DFT results

| Compound | Case | Functional | Remark | Result |
|---|---|---|---|---|
| amorphous phase of In-Ga-Zn-O with 10:1:1 cation stoichiometry | O atom (bonded to 2 In and 1 Ga; 3.95 Å from the defect) at interstitial H (charge -1; as H on metal; nearest metals In at 1.7 Å, In at 2.2 Å, Zn at 2.3 Å, Zn at 3.4 Å and In at 3.5 Å) | LAK on r2SCAN geometries | such values missed their lab check; a learned potential made the glass; usually not the lowest form at this charge; includes a lasting rearrangement of the glass | ¹⁷O quadrupolar coupling constant C_Q 3.25 MHz |
| amorphous In-Zn oxide (In:Zn = 1:3) | O atom (bonded to 1 In and 4 Zn at 1.95 to 2.27 Å), defect-free, quenched sample 4 | HSE06 on r2SCAN geometries | such values missed their lab check; a learned potential made the glass | ¹⁷O quadrupolar coupling constant C_Q 1.37 MHz |
| amorphous InGaZnO4 | O atom (bonded to 1 In, 1 Ga and 2 Zn at 1.88 to 2.45 Å), defect-free, quenched sample 3 | HSE06 on r2SCAN geometries | such values missed their lab check; a learned potential made the glass | ¹⁷O quadrupolar coupling constant C_Q 1.90 MHz |
| non-crystalline In2O3 | O atom (of a hydroxyl; neighbours In at 2.20 Å (which has 6 O), In at 2.21 Å (5 O), In at 2.36 Å (5 O); H at 0.989 Å; 0.99 Å from the defect) at interstitial H (charge -1; as a hydroxyl; nearest metals In at 2.2 Å, In at 2.4 Å, In at 2.5 Å, In at 3.0 Å and In at 3.4 Å) | r2SCAN | such values missed their lab check; a learned potential made the glass; it may ionize in a larger cell; metals trap two of the electrons, and in HSE06 such forms are almost never as stable as charge +1 | ¹⁷O quadrupolar coupling constant C_Q -4.53 MHz; η_Q 0.45 |
| amorphous phase of In-Ga-Zn-O with 5:1:3 cation stoichiometry | O atom (bonded to 1 In, 1 Ga and 2 Zn; 2.86 Å from the defect) at an O vacancy (charge +2; the missing O was bonded to 2 In, 1 Ga and 1 Zn; nearest metals In at 2.3 Å, In at 2.3 Å, Zn at 2.5 Å, Ga at 2.9 Å and In at 3.3 Å) | r2SCAN | such values missed their lab check; a learned potential made the glass; the structure isn't a minimum in HSE06; includes a lasting rearrangement of the glass | ¹⁷O quadrupolar coupling constant C_Q 3.06 MHz; η_Q 0.71 |
| amorphous phase of In-Ga-Zn-O with 3:1:2 cation stoichiometry | O atom (bonded to 3 In and 1 Zn; 2.76 Å from the defect) at interstitial H (charge -1; as H on metal; nearest metals In at 1.8 Å, In at 2.1 Å, Zn at 2.6 Å, Ga at 3.1 Å and In at 3.2 Å) | HSE06 on r2SCAN geometries | such values missed their lab check; a learned potential made the glass; usually not the lowest form at this charge; the sign means little, as η is near 1 | ¹⁷O quadrupolar coupling constant C_Q -1.58 MHz |
| amorphous phase of In-Ga-Zn-O with 1:1:4 cation stoichiometry | O atom (neighbours Zn at 1.93 Å (which has 2 O), Zn at 2.05 Å (4 O), In at 2.14 Å (5 O), In at 2.15 Å (5 O); 3.14 Å from the defect) at an O vacancy (charge 0; the missing O was bonded to 1 In and 3 Zn; nearest metals Zn at 1.5 Å, Zn at 1.7 Å, Zn at 1.8 Å, In at 2.3 Å and Zn at 3.3 Å) | HSE06 on r2SCAN geometries | such values missed their lab check; a learned potential made the glass | ¹⁷O quadrupolar coupling constant C_Q -3.31 MHz; η_Q 0.55 |
| amorphous phase of In-Ga-Zn-O with 2:1:1 cation stoichiometry | O atom (bonded to 1 In, 1 Ga and 1 Zn; 2.72 Å from the defect) at interstitial H (charge +1; as a hydroxyl; nearest metals Zn at 2.5 Å, In at 2.6 Å, In at 2.7 Å, In at 2.9 Å and In at 3.2 Å) | LAK on r2SCAN geometries | such values missed their lab check; a learned potential made the glass | ¹⁷O quadrupolar coupling constant C_Q 3.96 MHz |